Pb2SSe in P4mm; r2SCAN+rVV10; m_e* 0.19 m_0
In2GeS4 in I-4m2, at 8 GPa; DFT-PBEsol; mean density of states in a window of roughly ±0.2 eV centred on E_F 0.180 states/eV per atom